DFT results

[a mean-field microkinetic model on rev-vdW-DF2 (worse than guessing on published processes)] Mo-on-Mo(110) thermal ALD (MoOCl4 → AlH3(N(CH3)3)), doses: 10 Pa for 2 s then 100 Pa for 10 s, with 5 s purges (remark: this model missed its lab check; saturation is unsure, as dense layers rebuild the surface; by-products leave only because the model's crowding weakens their binding; the cycles deposit an excess of the co-reactant's metal, with solid Al2O3 favoured; the co-reactant alone keeps depositing its own metal; may be a numerical spike): net Mo GPC at 100 °C = 0.11 atoms/nm²